Calculated properties

Al2ScF9 (P-3m1) / r²SCAN+D3(BJ)-ATM (remark: doubtful) / hole effective mass (harmonic mean over directions) 2.757 m0